{"compound": "amorphous indium gallium zinc oxide with an atomic ratio of In:Ga:Zn = 1:4:1", "system": "O atom (bonded to 1 In and 2 Ga; 3.68 Å from the defect) at interstitial H (charge -1; as a hydroxyl; nearest metals Ga at 2.2 Å, Ga at 2.7 Å, Ga at 2.7 Å, Ga at 2.8 Å and In at 3.0 Å)", "method": "r2SCAN", "remark": "not checked against measurements; a learned potential made the glass; metals trap two of the electrons, and in HSE06 such forms are almost never as stable as charge +1; includes a lasting rearrangement of the glass; without the cell's charged background, about 0.2 eV higher per unit of positive charge; with the core hole its sign may differ", "O 1s BE shift (initial state only) vs. mean O BE of the defect-free film [eV]": -0.16, "initial-state ΔBE(O 1s) vs. the same atom without the defect [eV]": 0.05}